| crystal | space group | system | functional | remark | result |
|---|---|---|---|---|---|
| tetragonal Zn₃Pt₄ScSr₂ | P-4m2, #115 | neutral scandium vacancy (V_Sc), 40-site supercell | DFT-r2SCAN | - | density of states within about 0.4 eV of the Fermi energy 0.367 states/eV per atom |
| tetragonal NiTbBC | P4/nmm, #129 | silver-for-nickel substitution (Ag_Ni), on 1 of 8 sublattice sites | DFT-r2SCAN | - | density of states within about 0.4 eV of the Fermi energy 0.533 states/eV per atom; spin polarisation in the vicinity of the Fermi level -52.93 %; cell spin magnetic moment 48.89 Bohr magnetons; largest on-site spin moment 6.000 Bohr magnetons |
| tetragonal Sc₄Ge₂O | I4/mmm, #139 | aluminum-for-germanium substitution (Al_Ge), on 1 of 10 sublattice sites | HSE12s | doubtful: the cells may differ in a second way, such as a distortion that only some of them made, so their differences needn't come from the stated change | density of states within about 0.4 eV of the Fermi energy 0.629 states/eV per atom |
| monoclinic TaZr₂HfS₈ | C2/m, #12 | - | rev-vdW-DF2 | - | density of states within about 0.4 eV of the Fermi energy 0.296 states/eV per atom |
| orthorhombic InRh₄Ca₂Sb₃ | C222, #21 | lead-for-antimony substitution (Pb_Sb) (4-fold site), on 1 of 9 sublattice sites | DFT-HSE06 | - | density of states within about 0.4 eV of the Fermi energy 0.460 states/eV per atom |
| trigonal Mn₆BGe₂ | P31m, #157 | neutral germanium vacancy (V_Ge), 27-site supercell | DFT-PBEsol | doubtful | density of states within about 0.4 eV of the Fermi energy 0.853 states/eV per atom; spin polarisation in the vicinity of the Fermi level 40.21 %; cell spin magnetic moment 17.19 Bohr magnetons; largest on-site spin moment 2.612 Bohr magnetons |
| MnIrPtGa | I-4m2 | - | r²SCAN+rVV10 | - | density of states within about 0.4 eV of the Fermi energy 0.238 states/eV per atom; largest on-site spin moment 3.936 Bohr magnetons |
| cubic ZrScBa₂O₆ | Fm-3m, #225 | carbon-for-oxygen substitution (C_O), on 1 of 18 sublattice sites | DFT-r2SCAN | - | density of states within about 0.4 eV of the Fermi energy 0.071 states/eV per atom |
| WAl5 | P6322 | Bi on the Al site (site 3 of 3), 1 in 30 | r²SCAN+SOC | - | density of states within about 0.4 eV of the Fermi energy 0.223 states/eV per atom |
| orthorhombic Ga₃InTi₂Ca | Fmm2, #42 | - | DFT-r2SCAN | - | density of states within about 0.4 eV of the Fermi energy 0.728 states/eV per atom; G_VRH 49.43 GPa; polycrystalline Young's modulus (Hill) 124.2 GPa; energy relative to the composition-weighted average of CaTi₂Ga₄ and CaTi₂In₄ in their I4/mmm forms 21.47 meV per atom; Poisson's ratio from the Hill-averaged bulk and shear moduli 0.257; longitudinal sound velocity v_l (polycrystalline) 5.106 km s⁻¹ |
| trigonal Au₆Ba₂Ge₃ | P31m, #157 | neutral germanium on the gold site (Ge_Au) (4-fold site), 33-site supercell | DFT-r2SCAN | - | density of states within about 0.4 eV of the Fermi energy 0.375 states/eV per atom |
| rhombohedral TaNb₂VC₄ | R-3m, #166 | germanium-for-carbon substitution (Ge_C) (next to 3 Nb and 3 Ta), on 1 of 16 sublattice sites | DFT-r2SCAN | - | density of states within about 0.4 eV of the Fermi energy 0.399 states/eV per atom |
| Rh2Pd7 | P-31m | neutral Rh vacancy, 27-atom cell | DFT-HSE06 | - | density of states within about 0.4 eV of the Fermi energy 1.180 states/eV per atom |
| orthorhombic Pd₆Pt₂V | Fmmm, #69 | cobalt-for-platinum substitution (Co_Pt), on 1 of 6 sublattice sites | DFT-PBEsol | - | density of states within about 0.4 eV of the Fermi energy 1.010 states/eV per atom; spin polarisation in the vicinity of the Fermi level -13.34 %; cell spin magnetic moment 2.474 Bohr magnetons; largest on-site spin moment 1.917 Bohr magnetons |
| hexagonal PtY₂Si₃ | P6/mmm, #191 | - | HSEsol | - | density of states within about 0.4 eV of the Fermi energy 0.275 states/eV per atom |
| hexagonal Sn₃CuAu₄ | P-6m2, #187 | neutral copper on the tin site (Cu_Sn) (site 2 of 2), 32-site supercell | DFT-HSE06 | - | density of states within about 0.4 eV of the Fermi energy 0.345 states/eV per atom |
| C15 Co₂Nb | - | iridium-for-niobium substitution (Ir_Nb), on 1 of 8 sublattice sites | DFT-r2SCAN | - | density of states within about 0.4 eV of the Fermi energy 1.074 states/eV per atom; spin polarisation in the vicinity of the Fermi level -16.14 % |
| Ni2PTe2 | P63/mmc | Pt substituting for Ni, 1 in 12 | r²SCAN+rVV10 | - | density of states within about 0.4 eV of the Fermi energy 0.516 states/eV per atom |
| hexagonal Ti₄GeC₂Bi | P-6m2, #187 | - | WC | - | density of states within about 0.4 eV of the Fermi energy 0.617 states/eV per atom |
| post-perovskite calcium ruthenium trioxide | - | indium-for-ruthenium substitution (In_Ru), on 1 of 6 sublattice sites | DFT-PBEsol | - | density of states within about 0.4 eV of the Fermi energy 0.677 states/eV per atom |
| trigonal Ti₂SiMoC₄ | P3m1, #156 | gallium-for-silicon substitution (Ga_Si) (site 1 of 2), on 1 of 6 sublattice sites | DFT-r2SCAN | - | density of states within about 0.4 eV of the Fermi energy 0.370 states/eV per atom |
| cubic IrNbTaTi | F-43m, #216 | neutral tantalum vacancy (V_Ta), 32-site supercell | r²SCAN-L | - | density of states within about 0.4 eV of the Fermi energy 0.856 states/eV per atom |
| orthorhombic VTiCSi | Pmm2, #25 | neutral carbon vacancy (Vac_C), 32-site supercell | DFT-PBEsol | - | density of states within about 0.4 eV of the Fermi energy 0.700 states/eV per atom |
| cubic NbTiBa₂O₆ | Fm-3m, #225 | neutral niobium vacancy (V_Nb), 40-site supercell | MGGAC | - | density of states within about 0.4 eV of the Fermi energy 0.210 states/eV per atom |